Computed values

With DFT (r2SCAN), we obtain for In3P2Sb (No. 119) a calculated band-gap energy of 0.29 eV.

With r2SCAN+D3(BJ), we obtain for CBiO3 (R-3m) a minimum optical phonon frequency ω_min at the Γ point (imaginary modes negative) of 41.08 cm^-1.

With DFT (r2SCAN), we obtain for MgHfIrIn (No. 216) a mass density of 11.66 g/cm3, an average nearest-neighbor distance ⟨d_NN⟩ of 2.867 Å, a length of lattice vector a of 6.622 Å and a ⟨d_NN⟩ (In site, 8-fold coordination) of 2.867 Å.

Calculations on CdPb2SSe2 (No. 36) with DFT (r2SCAN) yield a ΔH_f of -0.67 eV/atom.

Calculations on Ge2Si5C (No. 38) with r2SCAN+SOC yield a volume of 18.2 Å³/atom.

With MACE-MPA-0 (machine-learned potential), we obtain for HfPtHg (No. 11) a volume of 19.3 Å³/atom.

With DFT (r2SCAN), we obtain for Rb2PdF3Br (No. 38) a θ_D^el of 177.1 K.

With vdW-DF3-opt1, we obtain for Zr2HfIn3 (No. 123) a volume of 21.2 Å³/atom.

With PET-OMat-S+D3(BJ) (machine-learned potential), we obtain for In3AlP2Sb2 (Pmm2) a θ_D^el of 243.5 K.

With hybrid DFT (HSE06), we obtain for HfTiSi (No. 129) a density of electronic states g(E) within roughly 0.2 eV on either side of the Fermi level of 0.618 states/eV per atom.

Calculations on BaCaAuSb (No. 216) with DFT (r2SCAN) yield a hole effective mass (harmonic mean over directions) of 0.237 mₑ.

With DFT-PBEsol, we obtain for Mg2LaPd2 (No. 139) a volume of 21.0 Å³/atom.

With DFT-PBEsol, we obtain for ZrGaTl2 (No. 139) a density of electronic states g(E) within roughly 0.2 eV on either side of the Fermi level of 0.329 states/eV per atom, a Fermi-surface average of v_F of 7.086 10⁵ m/s, an arithmetic mean of the Voigt and Reuss shear moduli of 45.69 GPa, a Hill-averaged Young's modulus of 116.2 GPa, a single-crystal elastic constant C11 of 131.6 GPa and a single-crystal elastic constant C12 of 87.66 GPa.

Calculations on Cu3Au-type PtNi3 with hybrid DFT (HSE06) yield a density of electronic states g(E) within roughly 0.2 eV on either side of the Fermi level of 0.424 states/eV per atom, a spin polarization near the Fermi level of -30.72 % and a highest spin magnetic moment among all atomic sites of 0.968 μ_B.

With hybrid DFT (HSE06), we obtain for ordered Hg0.5Mg0.5Se0.75Te0.25 (No. 115) ((100) biaxial strain, ε = +1.6%) (remark: without LO-TO splitting) a highest optical phonon frequency at Γ of 292 cm^-1.

With DFT (LDA), we obtain for BeRuTi2 (No. 123) (remark: doubtful: it includes the strain energy of another functional's geometry) an excess enthalpy over a mechanical mixture of Pm-3m BeTi and Pm-3m RuTi of 49.86 meV/atom.

With DFT-PBEsol, we obtain for IrPdSi2 (No. 26) (remark: without LO-TO splitting) a highest optical phonon frequency at Γ of 423 cm^-1.

With DFT-PBEsol, we obtain for NaAlSe2 (P-3m1) a directionally averaged long-wavelength refractive index of 2.561 and a signed birefringence (n_ε − n_ω) of -0.331.

Calculations on Ca3SeC3 (No. 65) with hybrid DFT (HSE06) yield a minimum optical phonon frequency ω_min at the Γ point (imaginary modes negative) of 56.05 cm^-1.

Calculations on RhIr2Al3 (No. 123) (fixed RhNi2Al3 cell) with DFT (r2SCAN) yield an electrical resistivity at 300 K of 4.2 uOhm cm.

With DFT (r2SCAN), we obtain for Al2BAs2Sb (No. 44) a m_e* of 0.26 mₑ.

Calculations on SrAl2HfO6 (No. 146) with DFT (r2SCAN) yield a ΔH_f of -3.35 eV/atom.

Calculations on ordered ZnIn0.5Ga1.5O4 (No. 166) with SevenNet-0 (machine-learned potential) yield a ΔH_f of -1.72 eV/atom.

With DFT (r2SCAN), we obtain for AlBN2 (No. 115) ((110) biaxial strain, ε = +0.75%) a minimum optical phonon frequency ω_min at the Γ point (imaginary modes negative) of 439.9 cm^-1, an isotropic average of the lattice thermal conductivity tensor at 300 K of 89.53 W/m·K, a lattice thermal conductivity perpendicular to the c axis at 300 K of 95.48 W/m·K, a lattice contribution to the c-axis thermal conductivity at 300 K of 77.65 W/m·K and an isotropic average of the lattice thermal conductivity tensor at 300 K in the absence of isotopic disorder of 91.83 W/m·K.